First-principles data

r2SCAN meta-GGA predicts that CoPtGe2 (space group P2_1/m, no. 11) has a mean density of states in a window of roughly ±0.4 eV centred on EF of 0.273 states/eV per atom.

DFT (PBEsol) predicts that MgSc2Ge2 (space group P4/mbm, no. 127) has a mean density of states in a window of roughly ±0.4 eV centred on EF of 0.387 states/eV per atom.

HSE06 hybrid DFT predicts that HfRh6SiP3 (space group P-6, no. 174) has a mean density of states in a window of roughly ±0.4 eV centred on EF of 0.307 states/eV per atom, a C11 of 360.8 GPa, a C12 of 144.9 GPa, a C13 of 172.0 GPa, a C33 of 254.1 GPa and a C44 of -12.86 GPa.

optB88-vdW predicts that an indium-for-silicon substitution (In_Si) (4-fold site) in Ca2Rh4AlSi3 (space group C222, no. 21) (1 in every 9 substituted) has a mean density of states in a window of roughly ±0.4 eV centred on EF of 0.437 states/eV per atom.

HSE06 hybrid DFT predicts that W2MoCrC4 (space group P-62m) has a mean density of states in a window of roughly ±0.4 eV centred on EF of 0.249 states/eV per atom.

DFT (PBEsol) predicts that a neutral silicon-site vacancy (V_Si) (site 5 of 5) in Ge8Si5C3 (space group Cm, no. 8) (48 atoms/cell) has a mean density of states in a window of roughly ±0.4 eV centred on EF of 0.221 states/eV per atom.

r²SCAN-L predicts that Sc3Pd2 (space group R-3, no. 148) has a mean density of states in a window of roughly ±0.4 eV centred on EF of 1.091 states/eV per atom.

TM gives Hf3Pb (space group P6_3/mmc, no. 194) a mean density of states in a window of roughly ±0.4 eV centred on EF of 0.863 states/eV per atom.